Relaxed structures from a DFT study of Ge on Al's site at the perfect basal screw dislocation in AlN (P63mc)

They can include metastable forms and reference structures, such as a clean host or a free molecule. Learned potentials proposed many of the starting structures, and made any amorphous part.

The defect in the dipole's cell (Al287GeN288, net moment 1 μB), relaxed in r2SCAN:
576
Lattice="16.2484 -14.9327 1.5532 16.1962 14.9327 -1.5536 0 0 12.4276" pbc="T T T"
N 22.727 7.169 -0.666
Al 10.136 7.748 -0.586
Al 20.935 7.77 -0.486
N 20.938 9.668 -0.461
N 20.93 4.706 -0.388
Al 11.944 5.275 -0.385
N 11.933 7.168 -0.434
N 17.327 7.18 -0.372
Al 15.532 7.766 -0.361
N 15.535 9.661 -0.359
Al 11.939 10.233 -0.441
Al 17.328 10.256 -0.357
N 15.538 4.687 -0.284
Al 17.328 5.286 -0.3
N 17.326 12.151 -0.286
Al 15.533 12.738 -0.259
N 11.928 2.187 -0.165
Al 20.918 2.808 -0.242
N 17.321 2.197 -0.133
Al 15.531 2.79 -0.138
N 15.562 -0.297 0.113
Al 17.348 0.3 0.086
N 20.962 -0.306 0.168
Al 11.959 0.286 0.156
N 3.774 2.2 0.185
Al 29.059 2.791 0.182
Al 15.56 -2.196 0.263
N 10.2 -0.31 0.349
Al 22.735 0.315 0.283
N 25.42 2.179 0.344
N 11.963 -2.8 0.355
Al 20.971 -2.207 0.389
Al 10.177 -2.196 0.5
Al 7.441 2.786 0.521
N 10.162 -5.273 0.619
Al 22.761 -4.696 0.65
N 22.746 -2.81 0.646
N 7.439 4.681 0.586
Al 25.45 5.272 0.599
Al 6.536 -4.672 0.926
N 9.217 7.16 0.95
Al 23.644 7.763 0.862
N 26.394 -5.294 0.952
N 6.523 -2.773 0.958
Al 23.678 2.795 1.02
N 23.665 4.691 0.959
Al 9.226 5.264 0.958
Al 26.41 -2.215 1.078
N 20.022 7.187 1.083
Al 12.838 7.759 1.127
N 12.843 9.65 1.12
Al 20.026 10.254 1.11
N 28.198 -2.809 1.211
Al 4.732 -2.199 1.171
N 9.178 2.184 1.235
N 12.848 4.683 1.195
Al 20.022 5.293 1.167
N 14.633 7.173 1.193
Al 18.227 7.772 1.172
N 18.231 9.666 1.187
Al 14.634 10.248 1.196
N 26.454 -0.329 1.258
Al 6.481 0.323 1.305
N 19.998 2.198 1.349
N 18.231 4.696 1.26
Al 14.638 5.278 1.254
N 14.637 12.142 1.279
Al 18.227 12.74 1.275
N 4.72 -0.302 1.374
N 31.782 -0.296 1.443
Al 28.198 0.286 1.419
N 14.627 2.193 1.431
Al 12.839 2.789 1.374
Al 18.218 2.797 1.397
Al 1.121 0.301 1.464
Al 14.653 0.293 1.648
N 14.652 -12.737 1.672
Al 18.241 -12.135 1.7
N 12.875 -0.305 1.724
N 18.255 -0.296 1.665
Al 20.039 0.307 1.671
N 28.159 2.189 1.728
N 18.256 -10.237 1.842
N 14.66 -2.79 1.832
Al 18.257 -2.195 1.833
Al 4.682 2.805 1.781
N 12.871 -10.246 1.914
Al 14.662 -9.653 1.851
Al 20.047 -9.643 1.931
N 14.657 -7.757 1.915
Al 18.254 -7.163 1.933
N 18.258 -5.268 1.922
Al 14.659 -4.685 1.914
N 20.047 -2.785 1.941
Al 12.868 -2.2 1.88
Al 9.222 0.271 1.895
N 6.436 2.175 1.941
Al 26.383 2.794 1.894
N 20.048 -7.751 2.022
Al 12.862 -7.17 1.984
N 12.866 -5.277 1.996
Al 20.055 -4.682 2
N 23.739 -0.306 2.026
N 9.238 -2.779 2.098
N 26.38 4.684 2.108
Al 6.505 5.267 2.13
N 9.242 -7.76 2.165
Al 23.672 -7.18 2.247
N 23.682 -5.282 2.224
Al 9.248 -4.68 2.188
Al 23.685 -2.194 2.197
N 22.726 7.176 2.441
N 7.455 -5.266 2.454
Al 25.475 -4.693 2.484
Al 7.455 -2.189 2.499
Al 22.728 5.278 2.518
Al 10.133 7.756 2.518
N 25.467 -2.796 2.584
N 10.156 4.678 2.557
Al 20.932 7.771 2.619
N 20.938 9.668 2.645
N 3.821 -2.783 2.724
N 7.503 -0.295 2.71
N 22.659 2.179 2.698
N 20.93 4.708 2.719
Al 11.942 5.277 2.722
N 11.93 7.172 2.673
N 17.326 7.181 2.734
Al 15.531 7.767 2.746
N 15.535 9.661 2.749
Al 11.935 10.238 2.664
Al 17.327 10.255 2.749
Al 29.093 -2.202 2.792
Al 25.448 0.265 2.792
Al 10.152 2.792 2.778
N 15.536 4.688 2.822
Al 17.327 5.286 2.805
N 17.325 12.151 2.821
Al 15.532 12.739 2.849
N 11.927 2.187 2.941
Al 20.906 2.81 2.86
N 2.026 -0.294 2.991
N 29.106 -0.306 2.954
Al 3.807 0.31 2.977
Al 30.88 0.295 3.017
N 17.314 2.198 2.973
Al 15.526 2.791 2.968
N 17.343 -12.734 3.23
Al 15.555 -12.141 3.243
N 15.558 -0.298 3.22
Al 17.342 0.3 3.19
N 20.944 -0.302 3.283
Al 11.958 0.286 3.262
N 3.774 2.2 3.292
Al 29.065 2.793 3.292
N 15.563 -10.243 3.39
Al 17.355 -9.648 3.403
N 17.352 -2.784 3.394
Al 15.559 -2.196 3.369
Al 22.704 0.333 3.383
N 25.404 2.188 3.434
N 20.956 -10.23 3.485
Al 11.97 -9.65 3.495
N 11.955 -7.754 3.546
N 17.353 -7.753 3.478
Al 15.558 -7.166 3.469
N 15.561 -5.271 3.469
Al 17.355 -4.68 3.466
N 11.963 -2.799 3.461
Al 20.959 -2.202 3.495
N 10.2 -0.31 3.455
Al 20.96 -7.168 3.593
N 20.965 -5.269 3.572
Al 11.961 -4.691 3.556
Al 10.177 -2.195 3.606
Al 7.442 2.787 3.628
Al 10.159 -7.167 3.702
N 10.164 -5.27 3.726
Al 22.761 -4.679 3.747
N 22.746 -2.781 3.734
N 7.44 4.682 3.693
Al 25.45 5.28 3.702
N 22.752 -7.767 3.774
Al 6.535 -4.671 4.032
Al 23.644 7.771 3.968
N 26.388 -5.281 4.054
N 6.523 -2.773 4.064
Al 23.667 2.803 4.105
N 23.661 4.696 4.059
Al 9.225 5.268 4.064
N 9.215 7.167 4.055
Al 26.4 -2.199 4.178
N 20.02 7.19 4.188
Al 12.836 7.763 4.233
N 12.839 9.655 4.225
Al 20.025 10.256 4.216
N 28.187 -2.802 4.316
Al 4.732 -2.199 4.277
N 26.425 -0.312 4.338
N 9.178 2.183 4.343
N 12.846 4.684 4.302
Al 20.017 5.298 4.27
N 14.631 7.176 4.299
Al 18.226 7.774 4.278
N 18.23 9.668 4.293
Al 14.632 10.25 4.303
Al 6.481 0.324 4.411
N 18.227 4.699 4.366
Al 14.635 5.28 4.36
N 14.631 12.145 4.386
Al 18.227 12.741 4.381
N 4.72 -0.302 4.481
Al 28.183 0.289 4.516
N 14.622 2.193 4.537
N 19.988 2.205 4.454
Al 12.836 2.79 4.48
Al 18.208 2.801 4.502
N 31.781 -0.296 4.553
Al 1.121 0.301 4.572
N 14.656 -12.737 4.781
Al 18.241 -12.135 4.807
N 12.872 -0.305 4.831
N 18.243 -0.295 4.772
Al 14.648 0.293 4.754
Al 20.02 0.315 4.773
N 28.15 2.192 4.83
N 18.256 -10.236 4.949
N 14.659 -2.79 4.939
Al 18.252 -2.195 4.94
Al 4.682 2.807 4.888
N 12.875 -10.244 5.022
Al 14.665 -9.652 4.959
Al 20.048 -9.641 5.038
N 14.658 -7.756 5.022
Al 18.254 -7.163 5.04
N 18.258 -5.268 5.029
Al 14.659 -4.685 5.021
N 20.044 -2.783 5.049
Al 12.867 -2.2 4.986
Al 9.222 0.27 5.002
N 6.436 2.175 5.048
Al 26.374 2.802 4.99
N 20.048 -7.748 5.129
Al 12.863 -7.168 5.092
N 12.866 -5.276 5.103
Al 20.053 -4.681 5.106
N 23.731 -0.301 5.091
N 9.238 -2.777 5.204
N 26.378 4.689 5.21
Al 6.505 5.27 5.236
N 9.241 -7.754 5.271
N 23.678 -5.269 5.327
Al 9.249 -4.677 5.295
Al 23.68 -2.193 5.295
Al 23.67 -7.172 5.352
N 22.724 7.186 5.544
N 7.455 -5.261 5.56
Al 25.472 -4.684 5.589
Al 7.455 -2.189 5.606
Al 22.724 5.292 5.617
Al 10.132 7.76 5.624
N 25.462 -2.784 5.687
N 10.156 4.679 5.663
Al 20.93 7.777 5.723
N 3.821 -2.782 5.83
N 7.503 -0.295 5.817
N 22.651 2.187 5.769
N 20.927 4.717 5.825
Al 11.942 5.279 5.829
N 11.928 7.175 5.779
N 17.324 7.184 5.84
N 20.937 9.672 5.751
Al 11.933 10.242 5.771
Al 29.086 -2.199 5.897
Al 25.445 0.279 5.884
Al 10.151 2.793 5.885
N 15.533 4.689 5.928
Al 17.322 5.291 5.91
Al 15.53 7.769 5.852
N 15.534 9.663 5.854
Al 17.327 10.257 5.855
N 17.325 12.152 5.926
N 11.927 2.187 6.049
Al 20.896 2.822 5.958
Al 15.532 12.74 5.954
N 2.027 -0.294 6.098
N 29.089 -0.302 6.057
Al 3.808 0.31 6.083
Al 30.87 0.295 6.123
N 17.305 2.199 6.077
Al 15.519 2.793 6.073
N 17.343 -12.733 6.338
N 15.55 -0.299 6.326
Al 17.328 0.302 6.293
Al 15.555 -12.141 6.352
N 20.935 -0.295 6.378
Al 11.958 0.286 6.37
Al 22.683 0.352 6.437
N 3.774 2.201 6.399
Al 29.056 2.791 6.399
N 15.564 -10.243 6.499
Al 17.355 -9.648 6.51
N 17.35 -2.785 6.501
Al 15.556 -2.197 6.476
N 25.393 2.195 6.527
N 20.956 -10.228 6.591
Al 11.969 -9.649 6.601
N 17.353 -7.752 6.585
Al 15.558 -7.166 6.577
N 15.56 -5.272 6.577
Al 17.354 -4.681 6.572
N 11.964 -2.799 6.569
Al 20.954 -2.198 6.602
N 10.2 -0.31 6.563
N 11.955 -7.753 6.652
Al 20.96 -7.167 6.699
N 20.965 -5.268 6.678
Al 11.961 -4.69 6.664
Al 10.177 -2.195 6.714
Al 7.441 2.787 6.735
Al 10.159 -7.164 6.808
N 10.164 -5.268 6.833
N 22.745 -2.771 6.839
N 7.439 4.682 6.799
Al 25.451 5.286 6.807
N 22.753 -7.763 6.879
Al 22.759 -4.674 6.854
Al 6.535 -4.671 7.14
Al 23.642 7.766 7.078
N 26.385 -5.274 7.159
N 6.523 -2.772 7.171
Al 23.661 2.835 7.166
N 23.662 4.716 7.15
Al 9.224 5.268 7.169
N 9.214 7.166 7.159
Al 26.393 -2.194 7.285
N 20.018 7.198 7.293
Al 12.837 7.763 7.339
N 12.842 9.655 7.329
Al 20.025 10.255 7.324
N 28.18 -2.797 7.423
Al 4.732 -2.199 7.384
N 26.397 -0.304 7.447
N 9.178 2.184 7.45
N 12.847 4.684 7.408
Al 20.01 5.311 7.373
N 14.632 7.176 7.406
Al 18.223 7.777 7.386
N 18.228 9.67 7.4
Al 14.633 10.25 7.409
Al 6.481 0.323 7.518
N 19.971 2.211 7.549
N 18.222 4.704 7.469
Al 14.637 5.281 7.468
N 14.634 12.145 7.491
Al 18.226 12.74 7.488
N 4.72 -0.302 7.588
Al 28.168 0.287 7.625
N 14.625 2.194 7.648
Al 12.837 2.79 7.588
Al 18.194 2.808 7.603
N 31.78 -0.295 7.655
Al 1.12 0.301 7.677
Al 19.99 0.327 7.85
N 14.649 -12.737 7.888
Al 18.242 -12.134 7.914
N 12.873 -0.304 7.94
N 18.23 -0.297 7.872
Al 14.65 0.293 7.864
N 28.138 2.19 7.936
N 14.66 -2.789 8.048
Al 18.25 -2.198 8.046
Al 4.682 2.806 7.995
N 12.87 -10.246 8.13
N 18.257 -10.236 8.056
Al 14.662 -9.653 8.067
Al 20.048 -9.641 8.145
N 14.657 -7.757 8.129
Al 18.253 -7.164 8.147
N 18.256 -5.269 8.136
Al 14.659 -4.685 8.129
Al 12.867 -2.2 8.095
Al 9.222 0.271 8.109
Al 26.359 2.793 8.099
N 20.049 -7.747 8.235
Al 12.862 -7.169 8.2
N 12.866 -5.276 8.211
Al 20.052 -4.686 8.212
N 20.042 -2.789 8.153
N 23.696 -0.281 8.183
N 6.436 2.175 8.155
N 9.238 -2.779 8.312
N 26.368 4.681 8.318
Al 6.505 5.269 8.342
N 9.243 -7.751 8.377
N 23.677 -5.266 8.433
Al 9.248 -4.679 8.403
Al 23.67 -2.199 8.415
Al 23.67 -7.17 8.458
N 7.454 -5.264 8.668
Al 25.472 -4.681 8.698
Al 7.455 -2.19 8.714
Al 22.723 5.268 8.731
N 22.725 7.172 8.655
Al 10.135 7.753 8.727
N 25.456 -2.776 8.796
N 22.626 2.306 8.783
N 10.156 4.679 8.769
Al 20.931 7.77 8.833
N 3.821 -2.782 8.938
N 7.503 -0.295 8.924
N 20.909 4.738 8.929
Al 11.943 5.277 8.936
N 11.931 7.171 8.886
N 17.327 7.184 8.949
N 20.937 9.668 8.859
Al 11.937 10.239 8.877
Al 29.09 -2.198 9.002
Al 25.445 0.278 9.032
Al 10.152 2.793 8.991
Al 20.863 2.858 9.046
N 15.537 4.688 9.036
Al 17.326 5.29 9.021
Al 15.531 7.768 8.96
N 15.534 9.662 8.961
Al 17.327 10.257 8.963
N 17.325 12.152 9.033
Al 15.532 12.739 9.061
N 2.026 -0.294 9.204
N 29.098 -0.302 9.155
Al 3.807 0.31 9.19
Al 30.875 0.296 9.225
N 11.927 2.187 9.156
N 17.317 2.2 9.19
Al 15.527 2.791 9.184
N 17.341 -12.733 9.443
N 15.558 -0.297 9.436
N 20.892 -0.312 9.439
Al 17.341 0.301 9.408
Al 15.552 -12.141 9.457
Al 11.958 0.286 9.477
N 3.773 2.2 9.506
Al 29.054 2.791 9.503
N 15.562 -10.244 9.605
Al 17.354 -9.648 9.617
N 17.352 -2.783 9.61
Al 15.558 -2.196 9.584
Ge 22.65 0.434 9.552
N 25.383 2.177 9.643
N 20.956 -10.229 9.698
Al 11.963 -9.653 9.709
N 17.352 -7.753 9.692
Al 15.557 -7.167 9.683
N 15.561 -5.271 9.684
Al 17.355 -4.68 9.681
N 11.963 -2.8 9.676
Al 20.959 -2.223 9.708
N 10.2 -0.311 9.67
N 11.952 -7.757 9.76
Al 20.96 -7.166 9.807
N 20.966 -5.266 9.786
Al 11.96 -4.691 9.772
Al 10.177 -2.196 9.821
Al 7.442 2.787 9.841
Al 10.156 -7.169 9.919
N 10.163 -5.271 9.942
N 7.439 4.683 9.906
Al 25.437 5.265 9.919
N 22.753 -7.764 9.985
Al 22.762 -4.676 9.966
N 22.75 -2.77 9.959
Al 6.535 -4.672 10.247
Al 23.641 7.763 10.184
N 26.392 -5.286 10.258
N 6.522 -2.773 10.279
Al 23.632 2.755 10.318
N 23.651 4.669 10.272
Al 9.226 5.267 10.277
N 9.217 7.166 10.267
Al 26.404 -2.201 10.402
N 20.02 7.196 10.407
Al 12.838 7.76 10.447
N 12.842 9.651 10.437
Al 20.026 10.253 10.431
N 28.193 -2.803 10.527
Al 4.732 -2.199 10.492
N 26.443 -0.313 10.55
N 12.848 4.682 10.515
Al 20.017 5.307 10.494
N 14.633 7.174 10.514
Al 18.225 7.776 10.495
N 18.229 9.669 10.507
Al 14.633 10.248 10.517
Al 6.481 0.323 10.625
N 9.178 2.184 10.556
N 18.23 4.697 10.58
Al 14.638 5.279 10.575
N 14.637 12.143 10.599
Al 18.227 12.739 10.595
N 4.72 -0.302 10.695
Al 28.192 0.288 10.728
N 20.012 2.204 10.661
Al 12.839 2.789 10.695
Al 18.221 2.799 10.718
N 31.78 -0.295 10.761
Al 1.12 0.301 10.783
N 14.627 2.193 10.755
N 14.648 -12.736 10.993
Al 18.241 -12.135 11.021
N 12.875 -0.305 11.046
N 18.259 -0.293 10.985
Al 14.652 0.293 10.971
Al 20.04 0.316 11.001
N 28.144 2.191 11.043
Al 4.682 2.806 11.102
N 12.869 -10.246 11.234
N 18.256 -10.237 11.163
Al 14.661 -9.653 11.173
N 14.656 -7.757 11.236
N 18.258 -5.268 11.243
Al 14.659 -4.685 11.236
N 14.66 -2.79 11.154
Al 12.867 -2.2 11.201
Al 18.257 -2.194 11.155
Al 9.222 0.27 11.216
Al 26.36 2.786 11.214
Al 20.047 -9.642 11.251
N 20.048 -7.749 11.341
Al 12.861 -7.171 11.306
Al 18.254 -7.164 11.254
N 12.866 -5.278 11.318
Al 20.054 -4.684 11.323
N 20.047 -2.785 11.262
N 6.436 2.175 11.261
N 9.237 -2.779 11.419
N 26.371 4.678 11.425
Al 6.505 5.267 11.45
N 9.237 -7.764 11.485
N 23.682 -5.275 11.54
Al 9.247 -4.679 11.51
N 23.876 -0.42 11.526
Al 23.671 -7.177 11.565
Al 23.717 -2.243 11.559
N 7.453 -5.266 11.775
Al 25.488 -4.712 11.807
Al 7.455 -2.189 11.82
Al 22.731 5.266 11.84
N 25.502 -2.835 11.909
N 10.156 4.678 11.877
N 3.822 -2.783 12.045
N 7.502 -0.295 12.031
N 22.671 2.18 12.039
Al 29.092 -2.202 12.111
Al 10.152 2.792 12.098
Al 25.499 0.25 12.156
N 2.026 -0.295 12.311
N 29.102 -0.304 12.268
Al 3.807 0.309 12.297
Al 30.878 0.295 12.335
N 17.342 -12.734 12.55
Al 15.553 -12.141 12.563
N 15.562 -10.244 12.71
Al 17.354 -9.648 12.724
N 17.354 -2.783 12.715
N 20.956 -10.229 12.805
Al 11.962 -9.655 12.814
N 17.353 -7.753 12.798
Al 15.558 -7.167 12.79
N 15.561 -5.272 12.79
Al 17.355 -4.68 12.787
N 11.952 -7.758 12.866
Al 20.958 -7.172 12.914
N 20.963 -5.276 12.893
Al 11.96 -4.692 12.878
Al 10.156 -7.171 13.022
N 22.753 -7.767 13.093
